| Compound | Space group | Functional | Remark | Hole effective mass (harmonic mean over directions) [m0] |
|---|---|---|---|---|
| BaZn<sub>2</sub>MgSi<sub>2</sub>O<sub>8</sub> | #147 | DFT (LDA) | doubtful | 2.658 |